BaCaGeS4 (P21/m) | r2SCAN+rVV10 | ΔEf: -1.66 eV per atom
film of BeS(110) on CdSnAs₂(110) | r2SCAN+rVV10 | W_sep: 0.297 J/m^2 | shortest interatomic distance across the interface: 2.27 angstrom | interface dipole: 0.0683 eV
interface of AgNbO₃ with BiSc₀.₇₅Al₀.₂₅O₃ on SrTiO₃(001) | a dielectric-dependent hybrid + spin-orbit coupling (remark: this method failed a lab check: barrier for electrons) | CBO (BiSc0.75Al0.25O3 relative to AgNbO3): 1.24 eV
Zn2Sn2AsP3 (C2) | DFT-r2SCAN | mean atomic volume: 23.2 A^3/atom